Computed values

reaction Co(acac)3* → Co(acac)2* + acac* on Si-terminated CoSi2(111) precovered with 4.0 Si per nm², 1.49 nm² cell, acac: acetylacetonate by harmonic transition-state theory on optB88-vdW//rev-vdW-DF2 (remark: the same calculation in rev-vdW-DF2 missed its lab check on clean surfaces' barriers; the surface itself rearranges; DFT didn't follow the whole path) -> log10 of the reverse rate constant in s⁻¹ at 300 °C, per site at unit coverages -2.0
amorphous Ga-Zn oxide (Ga:Zn = 1:1), H atom (neighbours Ga at 1.60 Å (which has 3 O), Zn at 1.73 Å (3 O); nearest O at 2.68 and 2.75 Å) at an O vacancy holding one H (charge +1; as H on metal; the missing O was bonded to 2 Ga and 1 Zn; nearest metals Ga at 1.6 Å, Ga at 2.0 Å, Zn at 2.5 Å, Zn at 3.1 Å and Zn at 3.3 Å) by r2SCAN (remark: such values missed their lab check, which had only other elements; a learned potential made the glass) -> ²H C_Q 0.079 MHz, η (EFG) 0.33
amorphous multicomponent oxide with In, Ga and Zn cations in a mole ratio of 3:1:1, O atom (neighbours In at 2.08 Å (which has 5 O), In at 2.20 Å (6 O), In at 2.22 Å (5 O), In at 2.34 Å (5 O); 2.47 Å from the defect) at an O vacancy (charge +2; the missing O was bonded to 3 In and 1 Zn; nearest metals In at 2.2 Å, In at 2.4 Å, Zn at 2.7 Å, In at 2.7 Å and Zn at 2.9 Å), broadening of 1 eV, energy axis shifted so the ZnO peak matches experiment by LAK with a full core hole on r2SCAN geometries (remark: such values missed their lab check; a learned potential made the glass) -> oxygen K-edge XAS onset (0.25 Mb cross-section threshold) 531.28 eV, O K-edge XAS centroid (528–548 eV) 538.32 eV, O K-edge XAS peak position (1st of 4 peaks) 532.7 eV, energy of the 2nd of 4 peaks in the O K-edge XANES 534.8 eV, photon energy at the 3rd of 4 O K-edge absorption maxima 540.6 eV, O K-edge XAS peak position (4th of 4 peaks) 543.6 eV
layered hexagonal (held flat) AlN with Mg on 8.33% of the cation sites and Si on 8.33% of the cation sites, clamped to the wurtzite phase's (0001) plane at 0% biaxial strain, one quasi-random Al40Mg4Si4N48 cell by r2SCAN+rVV10 (remark: the same calculation in HSE06 missed its lab check) -> theoretical VBM–CBM gap (counting any defect levels) 3.86 eV
amorphous multicomponent oxide with In, Ga and Zn cations in a mole ratio of 10:1:1, In atom (bonded to 5 O; 3.95 Å from the defect) (the lower in coupling of 2 such) at an O vacancy (charge +2; the missing O was bonded to 4 In; nearest metals In at 2.1 Å, In at 2.4 Å, In at 2.4 Å, In at 2.7 Å and In at 3.6 Å) by r2SCAN (remark: such values missed their lab check, which had only other elements; a learned potential made the glass) -> ¹¹⁵In C_Q -227 MHz, η (EFG) 0.41
hydroxylated β-Ga$_{2}$O$_{3}$(010) with 5.8 terminal and 5.8 bridging OH/nm², reaction O-H* + Sn(iPr)(NMe2)3 → O-Sn(iPr)(NMe2)2* + HNMe2 (first ligand exchange), surface supercell of 1.37 nm² by RPBE//r2SCAN+rVV10 (remark: r2SCAN+rVV10 missed its lab check on barriers; a lower path may exist) -> forward reaction barrier from the adsorbed state 0.31 eV, E$_{TS}$ − E(separated reactants) 0.95 eV, reverse barrier from the adsorbed products 0.25 eV, overall barrier height, largest energy difference between any state and a later, higher one, counting desorption 0.95 eV
OsAl (space group Pm-3m), free-standing (110) nanofilm (thickness 0.42 nm), 2-layer slab by RPBE on rescaled r2SCAN geometries (remark: this method missed its lab check on elements' work functions) -> Φ 4.56 eV
Cl on O's site in amorphous Ga-Zn oxide (Ga:Zn = 5:1), at an O site originally bonded to Ga at 1.90 Å, Ga at 1.92 Å, Zn at 2.01 Å, Zn at 2.12 Å by HISS (remark: a learned potential made the glass; not checked against measurements; one site in one model) -> Fermi level, counted upwards from the conduction band minimum, at which the ion takes two electrons and parts into a neutral O vacancy and a distant ion (charge +1) -0.71 eV
indium gallium zinc oxide (space group R3m), interstitial Al (Al$_\text{i}$), ordered structure, +3 charge state by HSE06 (remark: its small supercell probably lowers the symmetry) -> separation between aluminum and its 4th closest neighboring oxygen atom 1.93 Å, k$_{stretch}$(Al–O) for the 4th nearest O 2.5 eV/Å², separation between aluminum and its 5th closest neighboring oxygen atom 2.13 Å, k$_{stretch}$(Al–O) for the 5th nearest O -1.6 eV/Å², d(Al–Zn) to the closest Zn atom 2.52 Å, k$_{stretch}$(Al–Zn) for the nearest Zn 5.7 eV/Å²
amorphous multicomponent oxide with In, Ga and Zn cations in a mole ratio of 1:4:1, O atom (neighbours Ga at 1.83 Å (which has 4 O), Ga at 1.87 Å (4 O), In at 2.21 Å (6 O)), quenched, defect-free, sample ID 4, 1 eV broadening applied, energy calibrant: measured ZnO peak by r2SCAN with half a core hole (remark: such values missed their lab check; a learned potential made the glass) -> oxygen K-edge XAS onset (0.25 Mb cross-section threshold) 532.68 eV, O K-edge XAS centroid (528–548 eV) 538.93 eV, O K-edge XAS peak position (1st of 3 peaks) 534.0 eV, energy of the 2nd of 3 peaks in the O K-edge XANES 536.3 eV, photon energy at the 3rd of 3 O K-edge absorption maxima 538.1 eV
amorphous multicomponent oxide with In, Ga and Zn cations in a mole ratio of 2:3:1, In atom (bonded to 6 O at 2.10 to 2.45 Å), quenched structure 6, no defects by r2SCAN (remark: such values missed their lab check, which had only other elements; a learned potential made the glass) -> ¹¹⁵In C_Q -248 MHz, η (EFG) 0.78
the aqueous cleavage of the Si-N bond of Si(SiH3)2(NH2)-NHSiH3 (a cluster model of silicon-rich nitride) by HF, 3 further explicit waters, etchant at 1 mol/L, an alternative to the lowest path found, associative path by ωB97M-V/SMD//B3LYP-D4 (remark: this method missed its lab check; rough, as a constrained structure stands in for a saddle; ωB97M-V's Si-N barriers are far below those from measured etch rates) -> ΔG‡(25 °C, largest rise from reactants or any earlier minimum) 80.1 kJ/mol
dimolybdenum carbide (space group Pbcn), Si dissolved, chemical-potential range limited by precipitation of the pure elements or by vacancies forming spontaneously, without other compounds as competing phases by RPBE on r2SCAN geometries (remark: not checked against measurements) -> equilibrium activation energy for diffusion by the interstitial mechanism, relative to its most stable site (Mo-rich limit) 3.07 eV, equilibrium activation energy for diffusion by the interstitial mechanism, relative to its most stable site (C-rich limit) 3.34 eV
TaC (space group Fm-3m), free-standing 2.97 nm thick (111) film, 23 atomic layers, both faces Ta-terminated by PBEsol on rescaled r2SCAN geometries (remark: this method missed its lab check on elements' work functions) -> Φ 4.81 eV
bare GaAs(110), surface Ga atom (bonded to 3 As, and to N of the adsorbate; 0.2 Å below the adsorbate-free surface's top heavy atom; one of 2 alike) beside intact adsorbed Sn(NMe2)4, coverage 0.74 per nm² by r2SCAN ΔSCF on r2SCAN+rVV10 geometries (remark: its lab check passed, but had no case like this; partly dissociated, with a bond stretched by over 18%; its calibration, in a metal, may not carry over) -> Ga 2p3/2 BE (vs. E$_{vac}$ of the adsorbate-free surface, one-point calibration to experiment) 1121.75 eV
cleavage of the Cd–Se bond by HBr in water for the Cd(OH)(H$_{2}$O)$_{2}$-SeH cluster model of CdSe, pathway with the new ligand coordinating to the metal first, 3 additional explicit waters, preformed etchant complex at 1 mol/L by r2SCAN-D4/SMD//B3LYP-D4 (remark: this method missed its lab check; includes the metal's uptake of water; the metal may hold too few waters) -> Gibbs free energy of association of the separated reactants into the reactant complex at 25 °C -69.9 kJ/mol, G$_{rel}$ of the 1st TS (forming Cd–Br bond, 25 °C, zero at separated reactants) -61.5 kJ/mol, intermediate free energy referenced to the free reactants (bond not yet broken, entering group other than water bonded to the metal, 25 °C) -88.9 kJ/mol, Gibbs free energy of TS2 (Cd–Se bond cleavage) relative to the separated reactants at 25 °C -38.4 kJ/mol, Gibbs free energy of the product complex relative to the separated reactants at 25 °C -44.4 kJ/mol
ferroelectric orthorhombic hafnia, C on the O site complexed with Sr on the Hf site (CO–SrHf), charge-state-specific ground-state geometry by HSE06 (remark: the supercell may bias an open shell's anisotropy; not checked against measurements) -> dE_f/dε_∥ ((001) biaxial strain, tension positive, charge state +1, E$_{F}$ = E$_{VBM}$) -223 meV/%, strain coefficient of the formation energy for uniaxial stress along [100], tension positive, charge state q = +1, E$_{F}$ = VBM -121 meV/%
one P atom on free-standing monolayer h-BN with a single B vacancy whose 3 rim atoms are replaced by O, where it lands by r2SCAN+rVV10 -> d$_{⊥}$ from the sheet midplane 3.06 Å, net atomic charge of P from Bader analysis 0.01 e, m_P within the PAW augmentation sphere 1.23 μ_B, nearest-neighbour P(guest)–O(sheet) separation 3.40 Å, nearest-neighbour P(guest)–B(sheet) separation 3.83 Å, maximum displacement of the membrane atoms 0.06 Å
amorphous multicomponent oxide with In, Ga and Zn cations in a mole ratio of 4:1:1, O atom (neighbours Ga at 1.91 Å (which has 3 O), In at 2.20 Å (6 O), In at 2.22 Å (5 O), In at 2.31 Å (6 O); 2.61 Å from the defect) at an O vacancy with one H 3.5 Å away (charge -1; as H on metal; the missing O was bonded to 2 In and 1 Ga; the metals nearest to the vacant site are In at 1.7 Å, In at 1.8 Å, In at 2.1 Å, In at 3.0 Å and In at 3.6 Å) by r2SCAN (remark: such values missed their lab check; a learned potential made the glass; it may ionize in a larger cell; metals trap two of the electrons, and in HSE06 such forms are almost never as stable as charge +1) -> ¹⁷O quadrupole coupling C_Q (eQV_zz/h) -0.97 MHz, η (EFG) 0.64
orthorhombic (Pca2_1) Hf$_{0.5}$Zr$_{0.5}$O$_{2}$(001) ferroelectric capacitor with Ti-terminated TiN(111) electrodes at zero bias, 8 cation planes thick, ordered alloy, rock-salt TiN strained to fit the film, abrupt single-domain model, polarization counted from cubic fluorite, with 1/2 O added and 1/2 H added for each outermost cation at its top interface, polarized toward the top interface, planes counted from the interface that the polarization points away from by r2SCAN+rVV10 (remark: not checked against measurements) -> avg. cation Bader charge, cation plane no. 1 2.21 e, avg. cation Bader charge, cation plane no. 2 2.67 e, avg. cation Bader charge, cation plane no. 3 2.67 e, avg. cation Bader charge, cation plane no. 4 2.67 e, avg. cation Bader charge, cation plane no. 5 2.67 e, avg. cation Bader charge, cation plane no. 6 2.67 e
amorphous In-Ga-Zn oxide (In:Ga:Zn = 1:3:2), O atom (neighbours Ga at 1.86 Å (which has 5 O), Ga at 1.86 Å (5 O), Ga at 2.05 Å (6 O)), defect-free, quenched sample 5, 1 eV broadening, energy scale calibrated to ZnO's measured peak by r2SCAN with a full core hole (remark: such values missed their lab check; a learned potential made the glass) -> oxygen K-edge XAS onset (0.25 Mb cross-section threshold) 531.98 eV, O K-edge XAS centroid (528–548 eV) 539.02 eV, O K-edge XAS peak position (1st of 3 peaks) 533.9 eV, energy of the 2nd of 3 peaks in the O K-edge XANES 535.8 eV, photon energy at the 3rd of 3 O K-edge absorption maxima 540.1 eV
adsorbed C$_{2}$H$_{5}$ on Ru(0001) (cyclopentadienyl precoverage 1.9 nm⁻²), A = 1.59 nm² by RPBE//rev-vdW-DF2 (remark: the same calculation in rev-vdW-DF2 missed its lab check on clean surfaces) -> formation energy with CH$_{4}$(g) and H$_{2}$(g) as reference states 1.98 eV
2D α-In$_{2}$Se$_{3}$-like AlInSe$_{2}$Te with the bottom-to-top atomic sequence Se-Al-Te-In-Se, AbBaC polar variant, separately relaxed lattice constant, reference polar form with tetrahedral metal at the bottom by r2SCAN+rVV10 (remark: not checked against measurements) -> energy difference ΔE with respect to the polar phase -17.55 meV per 5-atom cell
Cl transfer to the surface (MoO$_{2}$Cl$_{2}$* → MoO$_{2}$Cl* + Cl*) on the Si-terminated Mo$_{3}$Si(110) slab with a preadsorbed O layer of 11.8 atoms nm⁻², A = 1.35 nm² by r2SCAN+rVV10//rev-vdW-DF2 (remark: the same calculation in rev-vdW-DF2 missed its lab check on clean surfaces' barriers; the surface itself rearranges; the layer rearranges into a higher form than its reference, and a lower one may exist; it may split as it lands; the layer has a lower arrangement that the search missed) -> E$_{a}$ from the adsorbed reactant 0.39 eV